Calculated properties

With HSE06 on r2SCAN+rVV10 geometries, we obtain for hexagonal wurtzite Al0.75Sc0.25N having Ca on 18.8% of its cation sites and compensating vacancies on 6.25% of its N sites (fully relaxed Al27Sc12Ca9N45 supercell, one special quasi-random structure) (remark: this method missed its lab check) a calculated band gap (counting any defect levels) of 2.22 eV.
Calculations on P42/nmc Hf0.5Zr0.5O2 containing 6.25 cation% Si and non-compensating O vacancies on 1.56% of the O sublattice (fully relaxed Hf15Zr15Si2O63 supercell, one special quasi-random structure) with DFT-PBEsol (remark: not checked against measurements; the tetragonal cell is distorted, and is tetragonal only on average) yield a calculated band gap (counting any defect levels) of 1.12 eV.
Calculations on Eu-doped monoclinic HfO2 (P21/c) with Eu on 12.5% of cation sites and charge-compensating vacancies on 3.12% of O sites (fully relaxed Hf28Eu4O62 supercell, one special quasi-random structure) with DFT-HSE06 (remark: not checked against measurements; 4f levels left out) yield a calculated band gap (counting any defect levels) of 5.35 eV.
Calculations on Ti-doped wurtzite Al0.67Sc0.33N with Ti on 12.5% of cation sites and charge-compensating vacancies on 4.17% of cation sites (fully relaxed Al24Sc16Ti6N48 supercell, one special quasi-random structure) with DFT-HSE06 (remark: this method missed its lab check) yield a calculated band gap (counting any defect levels) of 3.33 eV.
Calculations on anion-doped polar o-ZrO2 with 6.25% of the anion sites occupied by N and 3.12% of the O sites vacant as charge compensation (Zr32O58N4 supercell, zero stress) with DFT-r2SCAN (remark: not checked against measurements; the polar phase is strongly distorted; a more distorted form of the stress-free polar phase is lower) yield a calculated band gap (counting any defect levels) of 3.56 eV.
With HSE06 on r2SCAN+rVV10 geometries, we obtain for TiO2 (anatase, 16 f.u.) with Ti partially replaced by 1 Y and 1 Ta (lowest-energy configuration found, zero stress, space group P1) (remark: not checked against measurements) a calculated band gap of 3.70 eV.
Calculations on wurtzite-phase Al0.75Sc0.25N in which phosphorus occupies 8.33% of the anion positions (fully relaxed, one Al36Sc12P4N44 SQS, uniform switching through the layered hexagonal (P6_3/mmc) structure) with HSE06 on r2SCAN+rVV10 geometries yield a calculated band gap (at the transition state) of 2.12 eV.
With HSE06 on r2SCAN+rVV10 geometries, we obtain for Zn-Ta co-doped wurtzite GaN with 8.33% Zn and 4.17% Ta on the cation sites (stress-free, one Ga42Zn4Ta2N48 SQS, most favourable unconstrained ferroelectric reversal path identified in a cell of 48 f.u.) a calculated band gap (at the transition state) of 2.71 eV.
With r2SCAN+rVV10, we obtain for Si-doped antipolar orthorhombic Pbca ZrO2 with 6.25% of the cation sites occupied by Si (in-plane cell vectors of the polar phase's (111) plane scaled by +3% biaxial strain, own orientation of lowest energy, one special quasi-random Zr30Si2O64 cell) (remark: not checked against measurements) a calculated band gap (counting any defect levels) of 3.90 eV.
With HSE06 on r2SCAN+rVV10 geometries, we obtain for Mg-doped monoclinic ZrO2 (P21/c) with Mg on 3.12% of cation sites and charge-compensating vacancies on 1.56% of O sites (in-plane cell vectors of the polar phase's (111) plane scaled by 0% biaxial strain, own orientation of lowest energy, one special quasi-random Zr31MgO63 cell) (remark: not checked against measurements; the monoclinic phase is strongly distorted) a calculated band gap (counting any defect levels) of 5.40 eV.
With HSE06 on r2SCAN+rVV10 geometries, we obtain for a cell of 16 MgO formula units in the NaCl structure with 2 Be substituting for Mg (one quasirandom P1 structure, (001) film strained to match the TiN lattice in plane) (remark: not checked against measurements) a calculated band gap of 6.27 eV.
With HSE06 on r2SCAN+rVV10 geometries, we obtain for w-AlN with 16.7% B on the cation sublattice, ordered as complete columns parallel to c (Al40B8N48 supercell, zero stress) (remark: this method missed its lab check) a calculated band gap (counting any defect levels) of 5.92 eV.
With r2SCAN+rVV10, we obtain for (Al, Nb):HfO2, antipolar orthorhombic Pbca, Al/(all cations) = 12.5%, Nb/(all cations) = 12.5% (fully relaxed Hf24Al4Nb4O64 supercell, one special quasi-random structure) (remark: not checked against measurements) a calculated band gap (counting any defect levels) of 3.28 eV.
Calculations on charge-compensated Ta-doped polar orthorhombic HfO2 (Pca2_1) with Ta on 12.5% and vacancies on 3.12% of the cation sites (stress-free, one Hf27Ta4O64 SQS, most favourable unconstrained ferroelectric reversal path identified in a cell of 32 f.u.) with HSE06 on r2SCAN+rVV10 geometries yield a calculated band gap (at the transition state) of 5.17 eV.
Calculations on a zb-AlN supercell whose cation sublattice is 4.17% beryllium and whose anion sublattice is 4.17% oxygen (fully relaxed Al46Be2N46O2 supercell, one special quasi-random structure) with DFT (LDA) (remark: the same calculation in HSE06 missed its lab check) yield a calculated band gap (counting any defect levels) of 3.15 eV.
Calculations on monoclinic (P21/c) HfO2 with Ba on 9.38% of the cation sites and compensating vacancies on 4.69% of the O sites (stress-free, one quasi-random Hf29Ba3O61 cell) with DFT-HSE06 (remark: not checked against measurements) yield a calculated band gap (counting any defect levels) of 4.97 eV.
Calculations on cadmium-doped Hf0.5Zr0.5O2 in the polar Pca2_1 phase, Cd on 3.12% of cation sites with compensating V_O on 1.56% of O sites (fully relaxed Zr16Hf15CdO63 supercell, one special quasi-random structure) with DFT-HSE06 (remark: not checked against measurements) yield a calculated band gap (counting any defect levels) of 4.78 eV.
Calculations on TiO2 in the rutile structure with Al on 2 of the Ti sites and 1 O site left vacant in 16 formula units (epitaxial (101) film at a biaxial strain of +1%, most stable of the arrangements tested, P1 structure) with HSE06 on r2SCAN+rVV10 geometries (remark: not checked against measurements; the rutile cell can't hold a distortion that may lower it; for one orientation of the dopants) yield a calculated band gap of 3.52 eV.
Calculations on indium-doped tetragonal HfO2 (space group P42/nmc) with In on 6.25% of its cation sites and compensating vacancies on 1.56% of its O sites (in-plane cell vectors of the polar phase's (001) plane scaled by -2% biaxial strain, own orientation of lowest energy, one special quasi-random Hf30In2O63 cell) with HSE06 on r2SCAN+rVV10 geometries (remark: not checked against measurements; the tetragonal cell is distorted, and is tetragonal only on average) yield a calculated band gap (counting any defect levels) of 5.23 eV.
With r2SCAN+rVV10, we obtain for GaN, layered hexagonal, buckling suppressed by constraint, B dopant on 4.17% of cation sites (epitaxially strained to the (0001) plane of the wurtzite phase at +3% biaxial strain, single Ga46B2N48 SQS) (remark: the same calculation in HSE06 missed its lab check) a calculated band gap (counting any defect levels) of 2.13 eV.
Calculations on polar orthorhombic (Pca21) ZrO2 with Y on 12.5% of the cation sites, Ce on 6.25% of the cation sites and compensating vacancies on 3.12% of the O sites (stress-free, one quasi-random Zr26Y4Ce2O62 cell) with DFT-HSE06 (remark: not checked against measurements; the polar phase is strongly distorted) yield a calculated band gap (counting any defect levels) of 3.74 eV.
With HSE06 on r2SCAN+rVV10 geometries, we obtain for GaN, layered hexagonal, buckling suppressed by constraint, cation-site dopants Zn (16.7%) and Si (16.7%) (fully relaxed Ga32Zn8Si8N48 supercell, one special quasi-random structure) (remark: this method missed its lab check) a calculated band gap (counting any defect levels) of 2.55 eV.
With HSE06 on r2SCAN+rVV10 geometries, we obtain for Zn-Zr co-doped wurtzite GaN with 16.7% Zn and 16.7% Zr on the cation sites ((0001) thin film under -2% biaxial strain, one quasirandom Ga32Zn8Zr8N48 supercell) (remark: this method missed its lab check) a calculated band gap (counting any defect levels) of 2.61 eV.
Calculations on m-Hf0.5Zr0.5O2 (P21/c) (in-plane cell vectors of the polar phase's (011) plane scaled by +2% biaxial strain, own orientation of lowest energy, one special quasi-random Hf16Zr16O64 cell) with HSE06 on r2SCAN+rVV10 geometries (remark: not checked against measurements) yield a calculated band gap of 5.65 eV.
With DD-PBE0 on r2SCAN+rVV10 geometries, we obtain for perovskite CaTiO3 with 2 Al substituting for Ti and 1 O vacancy per 8 formula units (lowest-energy configuration found, zero stress, space group P1) (remark: not checked against measurements) a calculated band gap of 3.91 eV.
Calculations on wurtzite AlN containing 33.3 at.% gadolinium relative to total cations ((0001) layer under equibiaxial strain of -1%, one Al32Gd16N48 special quasi-random cell, domain-wall-free polarity inversion through the h-BN-like layered structure) with HSE06 on r2SCAN+rVV10 geometries (remark: 4f levels left out) yield a calculated band gap (at the transition state) of 2.87 eV.
Calculations on beryllium-doped tetragonal Hf0.5Zr0.5O2 (space group P42/nmc) with Be on 6.25% of its cation sites and compensating vacancies on 3.12% of its O sites (fully relaxed Hf15Zr15Be2O62 supercell, one special quasi-random structure) with DFT (LDA) (remark: not checked against measurements) yield a calculated band gap (counting any defect levels) of 4.03 eV.
With HSE06 on r2SCAN+rVV10 geometries, we obtain for wurtzite GaN containing 50 at.% scandium relative to total cations ((0001) film, +3% biaxial strain, one Ga24Sc24N48 SQS, lowest-barrier unconstrained switching path found, 48 f.u.) a calculated band gap (at the transition state) of 2.69 eV.
With DFT-HSE06, we obtain for wurtzite Al0.75Sc0.25N containing 12.5 at.% indium relative to total cations (fully relaxed Al30Sc12In6N48 supercell, one special quasi-random structure) (remark: this method missed its lab check) a calculated band gap (counting any defect levels) of 4.19 eV.
Calculations on gallium-doped Hf0.5Zr0.5O2 in the polar Pca2_1 phase, Ga on 6.25% of cation sites with compensating V_O on 1.56% of O sites (in-plane cell vectors of the polar phase's (001) plane scaled by -1% biaxial strain, own orientation of lowest energy, one special quasi-random Hf15Zr15Ga2O63 cell) with HSE06 on r2SCAN+rVV10 geometries (remark: not checked against measurements) yield a calculated band gap (counting any defect levels) of 5.21 eV.
Calculations on Mg/Hf co-substituted wurtzite-type AlN with cation fractions x_Mg = 12.5% and x_Hf = 12.5% and the dopants segregated into completely filled [0001] columns (Al36Mg6Hf6N48 supercell, zero stress) with DFT-HSE06 (remark: this method missed its lab check) yield a calculated band gap (counting any defect levels) of 4.72 eV.
Calculations on AlN, layered hexagonal, buckling suppressed by constraint, cation-site dopants Be (16.7%) and Hf (16.7%) (fully relaxed Al32Be8Hf8N48 supercell, one special quasi-random structure) with HSE06 on r2SCAN+rVV10 geometries (remark: this method missed its lab check) yield a calculated band gap (counting any defect levels) of 1.88 eV.